{"compound": "Al₂GaBAs₄", "space_group": "Amm2", "method": "PET-OMAD-S (machine-learned potential)", "formation energy per atom [eV/atom]": -0.15}
{"compound": "ScBe₅", "space_group": "P6/mmm", "method": "DFT (PBEsol)", "formation energy per atom [eV/atom]": -0.20}